Computed values

compound & case & method & remark & result \\
\hline
amorphous HfO2 with 6.7 OH/nm² & tetrakis(dimethylamido)hafnium adsorbed on a full inhibitor layer of butyl(dimethylamino)dimethylsilane (bound by SiMe2(nBu)(NMe2) + H* → SiC6H15* + C2H7N; 2.5 per nm²), slab cell with a surface area of 1.19 nm² & transition-state theory on r²SCAN+rVV10 & not checked against measurements; one patch of a glass that a learned potential made; with estimated vibrations & log10 k_des (k_des in s⁻¹) for desorption of the intact molecule at 150 °C 11.7 \\
bare TiN(100) & trimethylgallium adsorbed on a full inhibitor layer of butanethiol (bound by BuSH → C4H9S* + ½ H2; 5.6 per nm²), 1.78 nm² cell & transition-state theory on optB88-vdW//r²SCAN+rVV10 & not checked against measurements; its electronic state is in doubt; the reference layer relaxed to a lower form; with estimated vibrations & log10 k_des (k_des in s⁻¹) for desorption of the intact molecule at 150 °C 11.8; log10 k_des (k_des in s⁻¹) for desorption of the intact molecule at 250 °C 12.7 \\
Cu (111), bare & triethylaluminium adsorbed on a full inhibitor layer of aniline (bound by aniline → C6H6N* + ½ H2; 5.4 per nm²), slab cell with a surface area of 1.48 nm² & transition-state theory on optB88-vdW//r²SCAN+rVV10 & not checked against measurements; with estimated vibrations & log10 k_des (k_des in s⁻¹) for desorption of the intact molecule at 150 °C 10.4; log10 k_des (k_des in s⁻¹) for desorption of the intact molecule at 250 °C 11.8; log10 k_des (k_des in s⁻¹) for desorption of the intact molecule at 350 °C 12.7 \\
amorphous SiO2 with 4.1 OH/nm² & MoO2Cl2 adsorbed on a full inhibitor layer of phenol (bound by phenol + OH* → C6H5O* + H2O; 4.1 per nm²), slab cell with a surface area of 1.45 nm² & transition-state theory on HSE06-D3(BJ)//r²SCAN+rVV10 & not checked against measurements; one patch of a glass that a learned potential made; the slab has a lower form; with estimated vibrations & log10 k_des (k_des in s⁻¹) for desorption of the intact molecule at 250 °C 11.9; log10 k_des (k_des in s⁻¹) for desorption of the intact molecule at 400 °C 12.9 \\